{"formula": "B6P", "sg": "R-3m", "case": "evaluated at temperature T = 600 K", "xc": "DFT-r2SCAN", "κL along a in a single 100 nm grain [W/mK]": 31, "intragranular κ_lat along the b axis (grain size 100 nm) [W/mK]": 31, "lattice thermal conductivity κL of an individual 100 nm crystallite along the c axis [W/mK]": 29}
{"formula": "MgGeTeO6", "sg": "P-31c", "case": "at 600 K", "xc": "DFT-r2SCAN", "κL along a in a single 100 nm grain [W/mK]": 5.4, "intragranular κ_lat along the b axis (grain size 100 nm) [W/mK]": 5.4, "lattice thermal conductivity κL of an individual 100 nm crystallite along the c axis [W/mK]": 2.6}
{"formula": "wurtzite AlP", "sg": "P63mc", "case": "at 300 K", "xc": "DFT-r2SCAN", "κL along a in a single 100 nm grain [W/mK]": 33, "intragranular κ_lat along the b axis (grain size 100 nm) [W/mK]": 33, "lattice thermal conductivity κL of an individual 100 nm crystallite along the c axis [W/mK]": 33}
{"formula": "Sr2CrN3", "sg": "P-1", "case": "at 300 K", "xc": "DFT-r2SCAN", "κL along a in a single 100 nm grain [W/mK]": 2.2, "intragranular κ_lat along the b axis (grain size 100 nm) [W/mK]": 3.0, "lattice thermal conductivity κL of an individual 100 nm crystallite along the c axis [W/mK]": 3.2}
{"formula": "Sr2CaAl2P4", "sg": "C2/m", "case": "at 300 K", "xc": "DFT-r2SCAN", "κL along a in a single 100 nm grain [W/mK]": 2.3, "intragranular κ_lat along the b axis (grain size 100 nm) [W/mK]": 4.5, "lattice thermal conductivity κL of an individual 100 nm crystallite along the c axis [W/mK]": 1.7}
{"formula": "Ca2Sn3O8", "sg": "C2/m", "case": "evaluated at temperature T = 600 K", "xc": "DFT-r2SCAN", "κL along a in a single 100 nm grain [W/mK]": 2.7, "intragranular κ_lat along the b axis (grain size 100 nm) [W/mK]": 4.0, "lattice thermal conductivity κL of an individual 100 nm crystallite along the c axis [W/mK]": 4.3}
{"formula": "Ba6Mg7F26", "sg": "Immm", "case": "evaluated at temperature T = 300 K", "xc": "DFT-r2SCAN", "κL along a in a single 100 nm grain [W/mK]": 1.4, "intragranular κ_lat along the b axis (grain size 100 nm) [W/mK]": 1.0, "lattice thermal conductivity κL of an individual 100 nm crystallite along the c axis [W/mK]": 0.92}
{"formula": "BaSn2S5", "sg": "Pccn", "case": "evaluated at temperature T = 600 K", "xc": "r2SCAN+rVV10", "κL along a in a single 100 nm grain [W/mK]": 1.2, "intragranular κ_lat along the b axis (grain size 100 nm) [W/mK]": 0.75, "lattice thermal conductivity κL of an individual 100 nm crystallite along the c axis [W/mK]": 0.43}
{"formula": "Ba2ZnN2", "sg": "I4/mmm", "case": "evaluated at temperature T = 300 K", "xc": "DFT-r2SCAN", "κL along a in a single 100 nm grain [W/mK]": 2.1, "intragranular κ_lat along the b axis (grain size 100 nm) [W/mK]": 2.1, "lattice thermal conductivity κL of an individual 100 nm crystallite along the c axis [W/mK]": 2.6}
{"formula": "CaSnV2O8", "sg": "C2/m", "case": "evaluated at temperature T = 300 K", "xc": "DFT-r2SCAN", "κL along a in a single 100 nm grain [W/mK]": 2.6, "intragranular κ_lat along the b axis (grain size 100 nm) [W/mK]": 4.6, "lattice thermal conductivity κL of an individual 100 nm crystallite along the c axis [W/mK]": 3.0}
{"formula": "Ag2ScInS4", "sg": "I-4", "case": "evaluated at temperature T = 300 K", "xc": "DFT-r2SCAN", "κL along a in a single 100 nm grain [W/mK]": 0.50, "intragranular κ_lat along the b axis (grain size 100 nm) [W/mK]": 0.50, "lattice thermal conductivity κL of an individual 100 nm crystallite along the c axis [W/mK]": 0.45}
{"formula": "CuZnF6", "sg": "R-3", "case": "evaluated at temperature T = 300 K", "xc": "DFT-r2SCAN", "remark": "metallic, and in good metals electrons carry most of the heat; the lattice part leaves out scattering by electrons, so may be too high", "κL along a in a single 100 nm grain [W/mK]": 4.0, "intragranular κ_lat along the b axis (grain size 100 nm) [W/mK]": 4.0, "lattice thermal conductivity κL of an individual 100 nm crystallite along the c axis [W/mK]": 5.6}
{"formula": "Ba2MgP2", "sg": "Cmc21", "case": "evaluated at temperature T = 300 K", "xc": "r2SCAN+rVV10", "κL along a in a single 100 nm grain [W/mK]": 2.9, "intragranular κ_lat along the b axis (grain size 100 nm) [W/mK]": 1.1, "lattice thermal conductivity κL of an individual 100 nm crystallite along the c axis [W/mK]": 1.7}
{"formula": "IrSbSe4", "sg": "C2/m", "case": "evaluated at temperature T = 300 K", "xc": "r2SCAN+rVV10", "κL along a in a single 100 nm grain [W/mK]": 3.2, "intragranular κ_lat along the b axis (grain size 100 nm) [W/mK]": 14, "lattice thermal conductivity κL of an individual 100 nm crystallite along the c axis [W/mK]": 12}
{"formula": "wurtzite MnO", "case": "evaluated at temperature T = 300 K", "xc": "r2SCAN+U", "κL along a in a single 100 nm grain [W/mK]": 11, "intragranular κ_lat along the b axis (grain size 100 nm) [W/mK]": 11, "lattice thermal conductivity κL of an individual 100 nm crystallite along the c axis [W/mK]": 13}
{"formula": "K3BAs2", "sg": "C2/c", "case": "at 300 K", "xc": "r2SCAN+rVV10", "κL along a in a single 100 nm grain [W/mK]": 0.70, "intragranular κ_lat along the b axis (grain size 100 nm) [W/mK]": 0.54, "lattice thermal conductivity κL of an individual 100 nm crystallite along the c axis [W/mK]": 0.76}